Computed values

With SevenNet-0 (machine-learned potential), we obtain for a neutral V_Mn center in Cs3MnH5 (I4/mcm) (36-atom cell, from the pure elements) a formation energy of 1.00 eV.

With rVV10, we obtain for PdTaF6 (C2/m) a lowest zone-center optical phonon frequency (negative if imaginary) of 41.65 cm^-1.

With SOGGA, we obtain for Hf2TiSnTe5S3 (Pm) (remark: doubtful: it includes the strain energy of another functional's geometry) a ΔH_mix relative to Hf2TiSnS8 (P2/m) and Hf2TiSnTe8 (P2/m) of 25.82 meV per atom.

Calculations on Ta3GaC (Cmcm) with HSE06 yield a density of states within about 0.4 eV of the Fermi energy of 0.293 states/eV per atom.

Calculations on a neutral V_Al center (14-fold site) in LuFe4Al8 (I4/mmm) (26-atom cell, from the pure elements) with HSE06 (remark: doubtful: it includes the strain energy of another functional's geometry) yield a formation energy of 1.98 eV.

With LDA, we obtain for HRhS2 (Pmn21) (remark: doubtful: it includes the strain energy of another functional's geometry) an enthalpy of formation of -0.50 eV/atom.

With MACE-MPA-0 (machine-learned potential), we obtain for TaAu4 (I4/m) a second-order elastic constant C44 of 43.93 GPa, a polycrystalline Poisson's ratio ν (Hill average) of 0.402, a longitudinal sound velocity v_l (polycrystalline) of 3.458 km s⁻¹, a transverse wave speed c_T in a polycrystalline solid of 1.401 km s⁻¹ and a θ_D from the mean sound velocity of 181.9 K.

With PBEsol, we obtain for a neutral V_Se center (next to 3 As) in a sheet of BiAsSe3 (45-atom cell, from the pure elements) (remark: doubtful) a formation energy of 1.57 eV.

Calculations on the (11-20) MgBe2P2 surface (P-3m1) (12.7 Å film) with PBEsol+D3(BJ) yield a CBM depth below vacuum of 3.94 eV.

Calculations on CsRbV2N4 (F-43m) with PBEsol yield a B_0 of 112 GPa.

With MACE-MPA-0 (machine-learned potential), we obtain for Ba3SrIn2Ga2O10 (P1) a transverse wave speed c_T in a polycrystalline solid of 2.759 km s⁻¹ and a θ_D from the mean sound velocity of 362.6 K.

Calculations on Nb12Fe2PdRu (Fm-3) with r2SCAN yield a density of states within about 0.4 eV of the Fermi energy of 0.759 states/eV per atom and a ΔH_mix relative to Nb6FeRu (Pm-3) and Nb6FePd (Pm-3) of -8.917 meV per atom.

With HSE06, we obtain for a Si_Al center in TiAuAl (I4mm) (1 in 9) a substitution energy of 0.35 eV.

With PBEsol, we obtain for the (11-20) Zr2TaSiC4 surface (P3m1) (6.8 Å film) a specific surface energy of 1.70 J/m².

With SevenNet-l3i5 (machine-learned potential), we obtain for a Ga_In center (4-fold site) in CaMnIn4S8 (R3m) (1 in 8) (remark: not the ground state) a substitution energy of 0.30 eV.

Calculations on a thin film exposing the (110) face of SrLaAgIn (about 8 Å thick, with Zn for the outermost In) with HISS+SOC yield an E_vac − E_F of 2.82 eV.

Calculations on the (101) Ti5AlPb2 surface (I4/mcm) (4.6 Å film) with r2SCAN+SOC yield an E_vac − E_F of 4.01 eV.

Calculations on a Hf_V center in NiV2Se6 (C2/m) (1 in 6) with MS-B86bl (remark: doubtful: it includes the strain energy of another functional's geometry) yield a substitution energy of -1.28 eV.

Calculations on the (100) lithium monoarsenide surface (P21/c) (10.2 Å film) with HSE06 yield a calculated direct band gap of 1.617 eV.

With HSE06, we obtain for a neutral V_Pb center (site 2 of 2) in Pb2TiSnO6 (R3) (30-atom cell, from the pure elements) (remark: doubtful: it relaxed to a cell whose proportions differ from the given one's by over 8%) a formation energy of 4.60 eV.

With MS1, we obtain for an Ag_Fe center (site 1 of 2) in hexagonal BaFeO3 (1 in 6) a density of states within about 0.4 eV of the Fermi energy of 0.112 states/eV per atom, a spin polarization ratio near the Fermi energy of -41.63 %, a net μ_spin per cell of 16.98 μ_B and a maximum atom-resolved spin moment of 3.910 μ_B.

Calculations on the (10-10) LaCu3Ge2 surface (P63/mmc) (10.6 Å film) with HSE06 (remark: doubtful: it includes the strain energy of another functional's geometry) yield a specific surface energy of 1.40 J/m².

With HSE06, we obtain for a neutral Ag_Zn center (site 1 of 2) in AgCuZn2 (I-4m2) (36-atom cell) a density of states within about 0.4 eV of the Fermi energy of 0.201 states/eV per atom.

Calculations on MgHfNi4 (F-43m) with HSE06 yield a density of states within about 0.4 eV of the Fermi energy of 0.474 states/eV per atom.